r²SCAN predicts that Y2Ni3ZnSn4 (space group P-4m2, tetragonal) has a density of states at the Fermi energy of 0.36 per eV per atom.

r²SCAN predicts that PdCuAg14 (space group Amm2, orthorhombic) has a density of states at the Fermi energy of 0.30 per eV per atom.

r²SCAN gives Sc2Ru5B2Sb (space group P4/mbm, tetragonal) a density of states at the Fermi energy of 0.53 per eV per atom.

r²SCAN predicts that V2IrC (space group R3m, rhombohedral) has a density of states at the Fermi energy of 0.43 per eV per atom.

r²SCAN gives Hf3GeB (space group Cmcm, orthorhombic) a density of states at the Fermi energy of 0.49 per eV per atom.

r²SCAN predicts that SrMg2ZnIn (space group I4mm, tetragonal) has a density of states at the Fermi energy of 0.62 per eV per atom.

r²SCAN gives Sc2PdAl3 (space group P63/mmc, hexagonal) a density of states at the Fermi energy of 0.61 per eV per atom.

r²SCAN gives Sr2RhIrZn6 (space group R-3m, rhombohedral) a density of states at the Fermi energy of 0.31 per eV per atom.

r²SCAN predicts that TiV2 (space group I4/mmm, tetragonal) has a density of states at the Fermi energy of 1.02 per eV per atom.

r²SCAN gives Ca2Ni3Ga2 (space group C2/m) a density of states at the Fermi energy of 0.53 per eV per atom.

r²SCAN predicts that Sc2ZrN3 (space group Immm, orthorhombic) has a density of states at the Fermi energy of 0.19 per eV per atom.

r²SCAN gives Y11Mg9Ni4 (space group Cmmm, orthorhombic) a density of states at the Fermi energy of 0.92 per eV per atom.

r²SCAN gives La3Cu2Si3 (space group Cmcm, orthorhombic) a density of states at the Fermi energy of 0.78 per eV per atom.

r²SCAN predicts that Ir2PtB2 (space group I4/mmm, tetragonal) has a density of states at the Fermi energy of 0.39 per eV per atom.

r²SCAN gives Ca4Cu3Ag (space group Pmm2, orthorhombic) a density of states at the Fermi energy of 0.53 per eV per atom.

r²SCAN gives Mn6Ni16P7 (space group Fm-3m, cubic) a density of states at the Fermi energy of 0.22 per eV per atom.

r²SCAN gives Pd2ZrGa (space group Fm-3m, cubic) a density of states at the Fermi energy of 0.65 per eV per atom.

r²SCAN predicts that Ni3IrGe4 (space group Pm) has a density of states at the Fermi energy of 0.28 per eV per atom.

r²SCAN predicts that SrCaMgAg (space group F-43m, cubic) has a density of states at the Fermi energy of 0.88 per eV per atom.

r²SCAN predicts that YFeNi2 (space group P63/mmc, hexagonal) has a density of states at the Fermi energy of 0.57 per eV per atom.

r²SCAN predicts that LaPt2Al2 (space group P4/nmm) has a density of states at the Fermi energy of 0.75 per eV per atom.

r²SCAN predicts that Tm10Mn13C18 (space group I-43m, cubic) has a density of states at the Fermi energy of 0.28 per eV per atom.

r2SCAN+U predicts that Mn7Fe(PO4)12 (space group P1) has a density of states at the Fermi energy of 0.33 per eV per atom.

r²SCAN predicts that Y2RuB6 (space group Pbam, orthorhombic) has a density of states at the Fermi energy of 0.085 per eV per atom.